Au3Hg in Pm-3m
functional: DFT (r2SCAN)
E$_{form}$: 0.0 eV atom⁻¹
experiment: Au3Hg (phase not stated): formation enthalpy -2.5 kJ/mol

Sn4O7 in P2/m
functional: hybrid DFT (HSE06)
calculated lowest direct bandgap: 1.94 eV

ZrNbN2 in R-3m, (10-14) surface
functional: DFT (r2SCAN)
γ$_{surf}$: 1.4 J/m²

Sr$_6$PbFe$_4$O$_{10}$Br$_4$Cl$_2$ in P$\bar{4}$m2
functional: r²SCAN+U
E$_{form}$: -2.3 eV atom⁻¹

PdGeSe in Pca2$_1$, temperature: 300, grain: 50
functional: Boltzmann equation in PET-MAD, on a structure that the potential relaxed and DFT didn't
wave-like tunneling fraction of κ$_L$ at room temperature from the Boltzmann transport equation with a machine learning potential: 0.82 %
relative contribution of four-phonon processes to the scattering of heat-carrying modes at room temperature, from the Boltzmann transport equation with a machine-learned potential: 3.7 %
MFP below which phonons contribute 50% of κ$_{lat}$ at room temperature (ML potential, BTE): 60.6 nm
300 K lattice thermal conductivity (LTC) along a from the Peierls–Boltzmann equation using a machine-learned potential: 11.96 W/(m·K)
lattice thermal conductivity along the b axis at room temperature from the Boltzmann transport equation with a machine-learning potential: 9.90 W/(m·K)
κ$_L$ along c at room temperature (MLIP-BTE): 13.20 W/(m·K)

Cs$_2$Ni$_2$Mo$_3$O$_{12}$ (110) surface in P2$_1$3
functional: r²SCAN+U
remark: perhaps lowered by a distortion
γ$_{surf}$: 0.5 J/m²

Li3Y4MgSn4Bi4 in Amm2
functional: r²SCAN+rVV10
E$_{form}$: -0.6 eV atom⁻¹

CuSbTe2 in Pnma, temperature: 300
functional: r²SCAN+rVV10
four-phonon scattering fraction for heat-carrying modes at room temperature from the Boltzmann transport equation with r2SCAN: 14.6 %
phonon mean free path at 50% cumulative lattice thermal conductivity at room temperature (BTE, r2SCAN): 31.2 nm

MgAl$_{10}$O$_{16}$ in R3m
functional: DFT (r2SCAN)
net magnetic moment μ: 0.0 μB per atom

AgMg2InSe4 in Cm, (20-1) surface
functional: r²SCAN+rVV10
γ$_{surf}$: 0.5 J/m²

Sr3WO6 in P21/c, (100) surface
functional: DFT (r2SCAN)
remark: perhaps lowered by a distortion
γ$_{surf}$: 1.1 J/m²

Sb3O3(BO3) in P-1
functional: hybrid DFT (HSE06)
remark: without LO-TO splitting
highest-frequency Γ mode without LO–TO splitting: 1343 cm-1